Simulation summary

Task: estimate the r²SCAN result for Gd(IO3)3 (P21/c).
Answer: n-type DOS effective mass 5.8 m_0, effective density of states in the conduction band at room temperature 3.5e+20 cm^-3, energy of the next same-spin conduction band above the lowest conduction band 0.00 eV, opposite-spin CB edge relative to the overall CB minimum 0.02 eV, valence-band hole effective mass 3.2 m_0 and hole DOS mass mdh 2.1 m_0